compound  space group  case  theory  remark  result  experimental value
Fe5Ni6Cu  Cmmm  (010) surface, 5.3 Å film  r²SCAN  -  net magnetic moment μ 1.67 μ_B/atom  -
Nb3Ga2C  P4132  (001) facet, 7.0 Å film  SOGGA  -  work function 3.85 eV  -
cobalt(II) fluorosulfate  P-3  neutral S interstitial, 33-atom cell  r²SCAN+rVV10  -  computed largest spacing between adjacent energy levels near the Fermi level 1.773 eV; computed E_LUMO − E_HOMO 1.773 eV  -
gamma2-Mn5Al8  -  -  GAM  doubtful: it includes the strain energy of another functional's geometry  E_form -0.15 eV/atom  formation enthalpy = -40.8 kcal/mol (298 K)
Sc3RhCo2  P4/mmm  -  r²SCAN  -  unit cell dimension a 3.157 Å; unit-cell edge length c 9.533 Å; ρ 6.214 g/cm^3; avg. NN distance r_NN 2.725 Å; shortest interatomic contact 2.710 Å  -
Pt2Ni8Ga  C2/m  (110) facet, 6.9 Å film  GGA-PBEsol  -  surface formation energy 2.59 J m-2  -
ZrCu2Ga  Fm-3m  Hg incorporated on the Ga sublattice, 1 in 8  rev-vdW-DF2  doubtful: it includes the strain energy of another functional's geometry  substitution energy 0.49 eV  -
YCuSi  P63/mmc  (11-20) facet, 8.2 Å film  LDA  -  D(E) averaged from about 0.2 eV below to about 0.2 eV above E_F 0.478 states/eV per atom  -
BaCrS2  P4/nmm  (100) facet, 11.4 Å film  r²SCAN+rVV10  -  net magnetic moment μ 1.00 μ_B/atom  -
Sn3Ge5Si4  Cm  Sb substituting for Sn (next to 3 Ge and 1 Sn), 1 in 9  r²SCAN  -  unit cell dimension a 15.28 Å; length of lattice vector b 4.106 Å; unit-cell edge length c 9.811 Å; mean dopant–neighbour distance over the 4 closest atoms 2.682 Å; change in average atomic volume 0.273 %  -
ZrSn4S4Se6  P3m1  P substituting for Se (site 4 of 6), 1 in 18  r²SCAN+D3(BJ)  -  substitution energy 2.10 eV  -
titanite-type CaGe2O5  C2/c  Cu substituting for Ge (4-fold site), 1 in 8  DD-RSH-CAM  doubtful  computed largest spacing between adjacent energy levels near the Fermi level 3.519 eV  -